Simulation summary

With r²SCAN+rVV10, we obtain for platinum tin bismuth selenide (PtSn2Bi2Se2) (C2/m, No. 12) a basal spacing of the crystal of 7.58 angstrom and a shortest interatomic distance between layers of 3.46 angstrom. With r²SCAN+rVV10, we obtain for PtNb8Se20 (C2/m) a basal spacing of the crystal of 7.77 angstrom and a shortest interatomic distance between layers of 3.37 angstrom. With r²SCAN+rVV10, we obtain for CoC4N2H4Cl2 (Cmmm, No. 65) a basal spacing of the crystal of 6.01 angstrom and a shortest interatomic distance between layers of 2.10 angstrom. Calculations on iron niobium vanadium selenide (FeNb2VSe10) (Pm, No. 6) with r²SCAN+rVV10 yield a basal spacing of the crystal of 8.30 angstrom and a shortest interatomic distance between layers of 3.31 angstrom. Calculations on platinum iridium telluride (PtIrTe4) (P2/m, No. 10) with r²SCAN+rVV10 yield a basal spacing of the crystal of 5.32 angstrom and a shortest interatomic distance between layers of 3.41 angstrom. Calculations on PoS (polonium(II) sulfide) (P1, No. 1) with r²SCAN+rVV10 yield a basal spacing of the crystal of 3.96 angstrom and a shortest interatomic distance between layers of 3.35 angstrom. With r²SCAN+rVV10, we obtain for nickel iridium telluride (NiIrTe4) (P2/m, No. 10) a basal spacing of the crystal of 5.34 angstrom and a shortest interatomic distance between layers of 3.35 angstrom. Calculations on intermetallic Sr8IrAu2 (C2/m, No. 12) with r²SCAN+rVV10 yield a basal spacing of the crystal of 7.43 angstrom and a shortest interatomic distance between layers of 4.35 angstrom. Calculations on C14H24N6Rb2 (P-1, No. 2) with r²SCAN+rVV10 yield a basal spacing of the crystal of 9.13 angstrom and a shortest interatomic distance between layers of 2.27 angstrom. Calculations on Ba3InGa (Cmcm) with r²SCAN+rVV10 yield a basal spacing of the crystal of 11.87 angstrom and a shortest interatomic distance between layers of 4.84 angstrom. With r²SCAN+rVV10, we obtain for intermetallic BaSr3Ir (Cmc21, No. 36) a basal spacing of the crystal of 7.51 angstrom and a shortest interatomic distance between layers of 4.42 angstrom. Calculations on C6H6LiNO4 (P21/c, No. 14) with r²SCAN+rVV10 yield a basal spacing of the crystal of 8.54 angstrom and a shortest interatomic distance between layers of 1.75 angstrom. Calculations on barium gold arsenide (Ba6AuAs2) (C2/m, No. 12) with r²SCAN+rVV10 yield a basal spacing of the crystal of 7.62 angstrom and a shortest interatomic distance between layers of 4.72 angstrom. With r²SCAN+rVV10, we obtain for Sr5PdP (P21/m) a basal spacing of the crystal of 7.17 angstrom and a shortest interatomic distance between layers of 4.11 angstrom. With r²SCAN+rVV10, we obtain for C12H12CdI2N6 (P-1) a basal spacing of the crystal of 7.80 angstrom and a shortest interatomic distance between layers of 2.46 angstrom. Calculations on sodium thallium tin fluoride (NaTlSn2F6) (R3, No. 146) with r²SCAN+rVV10 yield a basal spacing of the crystal of 5.75 angstrom and a shortest interatomic distance between layers of 3.18 angstrom.